HSEsol run on CsIBr2 (space group R-3m) finished: C13 = 3.97 GPa, C33 = 25.15 GPa, C44 = 4.82 GPa, Poisson's ratio ν_H in the Hill approximation = 0.283, polycrystalline longitudinal sound velocity = 1.982 km s⁻¹, isotropic aggregate V_S = 1.090 km s⁻¹
DFT-PBEsol run on V2PdN (space group R3m) finished: C13 = 165.7 GPa, C33 = 415.0 GPa, C44 = 77.25 GPa, Drude plasma energy ħω_p averaged over directions = 3.908 eV, Drude plasma frequency for light polarized in the basal plane = 4.246 eV, c-axis unscreened plasma energy = 3.125 eV
DFT-PBEsol run on Ga2GeSe (space group No. 122) finished: C13 = 41.57 GPa, C33 = 88.98 GPa, C44 = 40.67 GPa, Poisson's ratio ν_H in the Hill approximation = 0.264, polycrystalline longitudinal sound velocity = 4.424 km s⁻¹, isotropic aggregate V_S = 2.506 km s⁻¹
DFT-PBEsol run on Ir2CdGa (space group No. 123) finished: C13 = 185.8 GPa, C33 = 232.6 GPa, C44 = 106.0 GPa, Poisson's ratio ν_H in the Hill approximation = 0.341, polycrystalline longitudinal sound velocity = 4.428 km s⁻¹, isotropic aggregate V_S = 2.176 km s⁻¹
rVV10 run on InSbSSe2 (space group No. 156) finished: C13 = 20.14 GPa, C33 = 48.08 GPa, C44 = 8.70 GPa, Poisson's ratio ν_H in the Hill approximation = 0.361
DFT-PBEsol run on BaYTe2F (space group No. 123) finished: C13 = 12.33 GPa, C33 = 137.5 GPa, C44 = 15.04 GPa, Poisson's ratio ν_H in the Hill approximation = 0.273, polycrystalline longitudinal sound velocity = 3.991 km s⁻¹, isotropic aggregate V_S = 2.230 km s⁻¹
DFT-HSE06 run on WPd2Ag (space group No. 123) finished: C13 = 130.8 GPa, C33 = 225.5 GPa, C44 = 85.64 GPa, Poisson's ratio ν_H in the Hill approximation = 0.316, polycrystalline longitudinal sound velocity = 4.519 km s⁻¹, isotropic aggregate V_S = 2.345 km s⁻¹
DFT-HSE06 run on CsBrCl2 (space group No. 166) finished: C13 = 3.52 GPa, C33 = 26.98 GPa, C44 = 3.61 GPa, Poisson's ratio ν_H in the Hill approximation = 0.296, polycrystalline longitudinal sound velocity = 2.145 km s⁻¹, isotropic aggregate V_S = 1.155 km s⁻¹
DFT-PBEsol run on Ba2PI (space group No. 166) finished: C13 = 20.00 GPa, C33 = 41.35 GPa, C44 = 17.92 GPa, Poisson's ratio ν_H in the Hill approximation = 0.273, polycrystalline longitudinal sound velocity = 3.251 km s⁻¹, isotropic aggregate V_S = 1.815 km s⁻¹
DFT-PBEsol run on Na5CuO2Te (space group P4/mmm) finished: C13 = 23.66 GPa, C33 = 65.88 GPa, C44 = 11.00 GPa, Poisson's ratio ν_H in the Hill approximation = 0.299, polycrystalline longitudinal sound velocity = 4.267 km s⁻¹, isotropic aggregate V_S = 2.283 km s⁻¹
DFT-HSE06 run on CuIn3P2S2 (space group No. 115) finished: C13 = 54.04 GPa, C33 = 88.30 GPa, C44 = 40.64 GPa, Poisson's ratio ν_H in the Hill approximation = 0.303, polycrystalline longitudinal sound velocity = 4.815 km s⁻¹, isotropic aggregate V_S = 2.559 km s⁻¹
DFT-PBEsol run on Ga2Se5 (space group No. 87) finished: C13 = 13.15 GPa, C33 = 94.02 GPa, C44 = 19.16 GPa, Poisson's ratio ν_H in the Hill approximation = 0.154, polycrystalline longitudinal sound velocity = 3.299 km s⁻¹, isotropic aggregate V_S = 2.110 km s⁻¹
rVV10 run on Sr2SBr2 (space group No. 166) finished: C13 = 14.07 GPa, C33 = 28.53 GPa, C44 = 9.33 GPa, Poisson's ratio ν_H in the Hill approximation = 0.278
WC run on LaGaAl (space group No. 187) finished: C13 = 42.00 GPa, C33 = 83.20 GPa, C44 = 56.08 GPa, Poisson's ratio ν_H in the Hill approximation = 0.207, polycrystalline longitudinal sound velocity = 4.983 km s⁻¹, isotropic aggregate V_S = 3.028 km s⁻¹
DFT-PBEsol run on La2PdCu (space group No. 123) finished: C13 = 54.82 GPa, C33 = 80.10 GPa, C44 = 13.02 GPa, Drude plasma energy ħω_p averaged over directions = 4.996 eV, Drude plasma frequency for light polarized in the basal plane = 5.099 eV, c-axis unscreened plasma energy = 4.782 eV
DFT-r2SCAN run on Al3Ga3P4As2 (space group No. 156) finished: C13 = 40.08 GPa, C33 = 173.6 GPa, C44 = 45.90 GPa, Poisson's ratio ν_H in the Hill approximation = 0.244, Vickers hardness (empirical model) = 7.861 GPa, polycrystalline longitudinal sound velocity = 6.462 km s⁻¹
DFT-PBEsol run on Zr2RhAu (space group No. 123) finished: C13 = 162.9 GPa, C33 = 238.3 GPa, C44 = 80.02 GPa, Drude plasma energy ħω_p averaged over directions = 6.123 eV, Drude plasma frequency for light polarized in the basal plane = 6.064 eV, c-axis unscreened plasma energy = 6.239 eV
rVV10 run on HfMo3S5Te3 (space group P3m1) finished: C13 = 15.22 GPa, C33 = 59.73 GPa, C44 = 11.70 GPa, maximum site-projected spin moment = 0.126 Bohr magnetons, Poisson's ratio ν_H in the Hill approximation = 0.289
DFT-r2SCAN run on RbCs2NbO4 (space group I-42m) finished: C13 = 25.39 GPa, C33 = 45.98 GPa, C44 = 3.16 GPa, Poisson's ratio ν_H in the Hill approximation = 0.415, polycrystalline longitudinal sound velocity = 3.004 km s⁻¹, isotropic aggregate V_S = 1.144 km s⁻¹
BEEF-vdW run on TaPd (space group No. 123) finished: C13 = 138.0 GPa, C33 = 314.8 GPa, C44 = 110.4 GPa, Poisson's ratio ν_H in the Hill approximation = 0.339, polycrystalline longitudinal sound velocity = 4.509 km s⁻¹, isotropic aggregate V_S = 2.226 km s⁻¹
WC run on Ca5Se4Te (space group I4/m) finished: C13 = 17.20 GPa, C33 = 113.7 GPa, C44 = 24.14 GPa, Poisson's ratio ν_H in the Hill approximation = 0.234, polycrystalline longitudinal sound velocity = 4.814 km s⁻¹, isotropic aggregate V_S = 2.839 km s⁻¹
DFT-PBEsol run on MgPdZn2 (space group I4/mmm) finished: C13 = 78.18 GPa, C33 = 162.2 GPa, C44 = 75.06 GPa, Drude plasma energy ħω_p averaged over directions = 6.696 eV, Drude plasma frequency for light polarized in the basal plane = 7.329 eV, c-axis unscreened plasma energy = 5.202 eV
DFT-PBEsol run on W2IrCo (space group No. 123) finished: C13 = 229.7 GPa, C33 = 531.1 GPa, C44 = 211.2 GPa, Drude plasma energy ħω_p averaged over directions = 6.260 eV, Drude plasma frequency for light polarized in the basal plane = 6.762 eV, c-axis unscreened plasma energy = 5.110 eV
DFT-PBEsol run on Mo2Rh3Ni (space group No. 187) finished: C13 = 165.1 GPa, C33 = 476.3 GPa, C44 = 108.2 GPa, maximum site-projected spin moment = 0.284 Bohr magnetons, Poisson's ratio ν_H in the Hill approximation = 0.315, polycrystalline longitudinal sound velocity = 6.065 km s⁻¹
DFT-PBEsol run on Al2AsSb (space group P-4m2) finished: C13 = 46.40 GPa, C33 = 91.83 GPa, C44 = 42.18 GPa, Poisson's ratio ν_H in the Hill approximation = 0.272, Vickers hardness (empirical model) = 5.008 GPa, polycrystalline longitudinal sound velocity = 5.144 km s⁻¹
DFT-PBEsol run on YAgSe2 (space group P-3m1) finished: C13 = 46.06 GPa, C33 = 118.1 GPa, C44 = 14.65 GPa, Poisson's ratio ν_H in the Hill approximation = 0.352, polycrystalline longitudinal sound velocity = 3.897 km s⁻¹, isotropic aggregate V_S = 1.861 km s⁻¹
DFT-PBEsol run on HfZrO (space group P3m1) finished: C13 = 121.9 GPa, C33 = 310.1 GPa, C44 = 105.1 GPa, Drude plasma energy ħω_p averaged over directions = 4.114 eV, Drude plasma frequency for light polarized in the basal plane = 3.328 eV, c-axis unscreened plasma energy = 5.351 eV
DFT-PBEsol run on ScGa2AlN4 (space group No. 111) finished: C13 = 146.2 GPa, C33 = 230.2 GPa, C44 = 104.9 GPa, Poisson's ratio ν_H in the Hill approximation = 0.316, polycrystalline longitudinal sound velocity = 7.666 km s⁻¹, isotropic aggregate V_S = 3.975 km s⁻¹
rev-vdW-DF2 run on CaZnPH (space group R-3m) finished: C13 = 27.42 GPa, C33 = 108.5 GPa, C44 = 45.26 GPa, Poisson's ratio ν_H in the Hill approximation = 0.198, polycrystalline longitudinal sound velocity = 6.022 km s⁻¹, isotropic aggregate V_S = 3.696 km s⁻¹
DFT-PBEsol run on Ba5Sb2OTe (space group P4/mmm) finished: C13 = 18.49 GPa, C33 = 63.55 GPa, C44 = 14.34 GPa, Poisson's ratio ν_H in the Hill approximation = 0.266, polycrystalline longitudinal sound velocity = 3.401 km s⁻¹, isotropic aggregate V_S = 1.920 km s⁻¹
AM05 run on Li2BaSrSb2 (space group P-3m1) finished: C13 = 20.99 GPa, C33 = 41.32 GPa, C44 = 28.74 GPa, Poisson's ratio ν_H in the Hill approximation = 0.191, polycrystalline longitudinal sound velocity = 3.809 km s⁻¹, isotropic aggregate V_S = 2.354 km s⁻¹
DFT-PBEsol run on ScCuOS (space group No. 129) finished: C13 = 69.73 GPa, C33 = 148.1 GPa, C44 = 15.06 GPa, Poisson's ratio ν_H in the Hill approximation = 0.356, polycrystalline longitudinal sound velocity = 5.670 km s⁻¹, isotropic aggregate V_S = 2.682 km s⁻¹